Calculated properties

Within r2SCAN+U, monoclinic Na2CrH2F8 (C2/m, no. 12) is found to have a root mean square displacement (RMSD) of H along the crystallographic a axis at 298 K of 0.141 Å, a b-axis RMS displacement of H at 298 K of 0.185 Å, an rms displacement of H along c at 298 K of 0.158 Å, a root mean square displacement (RMSD) of F along the crystallographic a axis at 298 K of 0.121 Å, a b-axis RMS displacement of F at 298 K of 0.138 Å and an rms displacement of F along c at 298 K of 0.131 Å. monoclinic CaCuAs2O7 (P21/c, no. 14) was studied in r²SCAN, where its Ca-projected mean phonon frequency equals 196 cm^-1, its Cu-projected mean phonon frequency equals 205 cm^-1, its As-projected mean phonon frequency equals 327 cm^-1 and its O-projected mean phonon frequency equals 462 cm^-1. P-type transport in trigonal SrNbVO6 (P3, no. 143) was studied in r2SCAN+SOC, where its thermoelectric power (TEP) at 600 K with doping of 1e+18 per cubic centimetre equals 872 μV/K, its thermoelectric power (TEP) at 600 K with doping of 1e+19 per cubic centimetre equals 674 μV/K, its thermoelectric power (TEP) at 600 K with doping of 1e+20 per cubic centimetre equals 475 μV/K and its thermoelectric power (TEP) at 600 K with doping of 1e+21 per cubic centimetre equals 278 μV/K. CoSb2O6 (P-31m) (at 600 K) was studied in r2SCAN+U, where its phononic part of the thermal conductivity for heat flow along the crystallographic a axis equals 6.1 W/(m·K), its b-direction phonon thermal conductivity kph equals 6.1 W/(m·K) and its LTC along the c-axis equals 4.5 W/(m·K). Within HSE06+SOC, conduction electrons in cubic TiFeCoGa (F-43m, no. 216) is found to have a thermoelectric power (TEP) at 600 K with doping of 1e+18 per cubic centimetre of -789 μV/K, a thermoelectric power (TEP) at 600 K with doping of 1e+19 per cubic centimetre of -591 μV/K, a thermoelectric power (TEP) at 600 K with doping of 1e+20 per cubic centimetre of -394 μV/K and a thermoelectric power (TEP) at 600 K with doping of 1e+21 per cubic centimetre of -205 μV/K. pyrochlore Er2V2O7 was studied in HSE06, where its high-frequency relative permittivity equals 5.50, its refractive index (RI) equals 2.35, its birefringence equals 0.000, its optical reflectivity at photon energies below Eg equals 0.162 and its electronic polarizability equals 17.6 Å³ per formula unit. Within r2SCAN and r2SCAN+rVV10, tetragonal AgZn2GaTe4 (I-42m, no. 121) (remark: signs depend on the cell's orientation) is found to have a Pockels tensor component r41 (electronic part) of 5.00 pm/V and a Pockels tensor component r63 (electronic part) of 5.00 pm/V. Within r2SCAN+SOC, conduction electrons in trigonal WMo2Te2Se4 (P3m1, no. 156) (remark: The undoped crystal's own electrons and holes change the coefficient by 10 μV/K or more up to 10¹⁸ per cm³ at 600 K and up to 10¹⁹ at 900 K, and the second set's often at heavier doping and lower temperature too. Those values hang on the gap, and on giving electrons and holes the same relaxation time. r2SCAN usually makes a gap too narrow. HSE06 gives these bands a gap of 0.69 eV) is found to have a thermoelectric power (TEP) at 300 K with doping of 1e+18 per cubic centimetre of -497 μV/K, a thermoelectric power (TEP) at 300 K with doping of 1e+19 per cubic centimetre of -300 μV/K, a thermoelectric power (TEP) at 300 K with doping of 1e+20 per cubic centimetre of -114 μV/K and a thermoelectric power (TEP) at 300 K with doping of 1e+21 per cubic centimetre of -58 μV/K. orthorhombic HgCd2Se2S (Cmc21, no. 36) was studied in r2SCAN+rVV10 and r2SCAN, where its dimensionless Fröhlich coupling strength for electrons equals 0.385, its binding energy of the electron polaron equals 8.8 meV, its polaron effective mass m*p (electron) equals 0.076 mₑ, its Fröhlich electron-phonon coupling parameter for holes equals 1.13, its h⁺ polaron binding energy equals 26 meV and its effective LO phonon energy ħω_LO equals 23 meV. CaF2 (Fm-3m) (at 300 K) was studied in r²SCAN, where its third-order force as a percentage of the second-order force for classical thermal displacements equals 19, its percentage contribution of four-phonon processes to the scattering of heat-carrying phonons equals 12 and its percent of lattice heat conduction due to interband phonon tunneling equals 5. P-type transport in shannonite (Pb2O(CO3)) was studied in r2SCAN+SOC, where its thermoelectric power (TEP) at 300 K with doping of 1e+18 per cubic centimetre equals 646 μV/K, its thermoelectric power (TEP) at 300 K with doping of 1e+19 per cubic centimetre equals 448 μV/K, its thermoelectric power (TEP) at 300 K with doping of 1e+20 per cubic centimetre equals 254 μV/K and its thermoelectric power (TEP) at 300 K with doping of 1e+21 per cubic centimetre equals 88 μV/K. Within HSE06+SOC, p-type transport in triclinic LiC5H3O2N4·2H2O (P1, no. 1) (remark: The holes are so heavy that they may hop rather than move in bands, which the calculation assumes) is found to have a thermoelectric power (TEP) at 300 K with doping of 1e+18 per cubic centimetre of 720 μV/K, a thermoelectric power (TEP) at 300 K with doping of 1e+19 per cubic centimetre of 522 μV/K, a thermoelectric power (TEP) at 300 K with doping of 1e+20 per cubic centimetre of 326 μV/K and a thermoelectric power (TEP) at 300 K with doping of 1e+21 per cubic centimetre of 142 μV/K.